Computed values

compound & space group & method & result \\
\hline
Sc6PtAs2S3 & C2/m & DFT-r2SCAN & interband contribution to ε_2 at 0.5 eV 55; interband contribution to ε_2 at 0.75 eV 30; interband contribution to ε_2 at 1 eV 19; interband contribution to ε_2 at 1.25 eV 14; interband contribution to ε_2 at 1.5 eV 10; interband contribution to ε_2 at 2 eV 7.5 \\
calcium zinc antimonide (Ca3Zn2Sb4) & C2/m & r2SCAN+rVV10 & interband contribution to ε_2 at 3 eV 16; interband contribution to ε_2 at 5 eV 8.0 \\
intermetallic Ta8Pt & Fmmm & DFT-r2SCAN & interband contribution to ε_2 at 3 eV 15; interband contribution to ε_2 at 5 eV 13 \\
antiperovskite Ti3AlN & - & DFT-r2SCAN & interband contribution to ε_2 at 0.5 eV 61; interband contribution to ε_2 at 0.75 eV 33; interband contribution to ε_2 at 1 eV 25; interband contribution to ε_2 at 1.25 eV 19; interband contribution to ε_2 at 1.5 eV 15; interband contribution to ε_2 at 2 eV 19 \\
intermetallic Ni3RhPt4 & I4/mmm & DFT-r2SCAN & interband contribution to ε_2 at 0.5 eV 109; interband contribution to ε_2 at 0.75 eV 82; interband contribution to ε_2 at 1 eV 66; interband contribution to ε_2 at 1.25 eV 44; interband contribution to ε_2 at 1.5 eV 37; interband contribution to ε_2 at 2 eV 25 \\
Zr4Ru5In & P4/mmm & DFT-r2SCAN & interband contribution to ε_2 at 3 eV 22; interband contribution to ε_2 at 5 eV 14 \\
Ti2CrIr2PdAl2 & P-4m2 & DFT-r2SCAN & interband contribution to ε_2 at 3 eV 18; interband contribution to ε_2 at 5 eV 12 \\
holmium ruthenium germanide (Ho3Ru2Ge3) & Cmcm & DFT-r2SCAN & interband contribution to ε_2 at 3 eV 13; interband contribution to ε_2 at 5 eV 8.3 \\
intermetallic RhZn15 & P-6m2 & DFT-r2SCAN & interband contribution to ε_2 at 0.5 eV 138; interband contribution to ε_2 at 0.75 eV 63; interband contribution to ε_2 at 1 eV 33; interband contribution to ε_2 at 1.25 eV 24; interband contribution to ε_2 at 1.5 eV 27; interband contribution to ε_2 at 2 eV 30 \\
Zr3Ir2PdZn2Al & Amm2 & DFT-r2SCAN & interband contribution to ε_2 at 0.5 eV 119; interband contribution to ε_2 at 0.75 eV 48; interband contribution to ε_2 at 1 eV 30; interband contribution to ε_2 at 1.25 eV 21; interband contribution to ε_2 at 1.5 eV 16; interband contribution to ε_2 at 2 eV 22 \\
Mg9In2Bi & P4/mmm & DFT-r2SCAN & interband contribution to ε_2 at 0.5 eV 65; interband contribution to ε_2 at 0.75 eV 32; interband contribution to ε_2 at 1 eV 37; interband contribution to ε_2 at 1.25 eV 39; interband contribution to ε_2 at 1.5 eV 40; interband contribution to ε_2 at 2 eV 24 \\
scandium telluride (ScTe4) & P4/mcc & r2SCAN+rVV10 & interband contribution to ε_2 at 3 eV 12; interband contribution to ε_2 at 5 eV 4.8 \\
intermetallic V2Ru3In & P4/mmm & DFT-r2SCAN & interband contribution to ε_2 at 3 eV 31; interband contribution to ε_2 at 5 eV 10 \\
Y2VMoSi2C & Cm & DFT-r2SCAN & interband contribution to ε_2 at 0.5 eV 34; interband contribution to ε_2 at 0.75 eV 30; interband contribution to ε_2 at 1 eV 24; interband contribution to ε_2 at 1.25 eV 24; interband contribution to ε_2 at 1.5 eV 21; interband contribution to ε_2 at 2 eV 21 \\
hafnium zirconium nitride (HfZr3N4) & R-3m & DFT-r2SCAN & interband contribution to ε_2 at 0.5 eV 30; interband contribution to ε_2 at 0.75 eV 7.7; interband contribution to ε_2 at 1 eV 3.3; interband contribution to ε_2 at 1.25 eV 1.8; interband contribution to ε_2 at 1.5 eV 1.0; interband contribution to ε_2 at 2 eV 0.60 \\
intermetallic Ba2RhSn6 & P-3m1 & DFT-r2SCAN & interband contribution to ε_2 at 3 eV 15; interband contribution to ε_2 at 5 eV 7.1 \\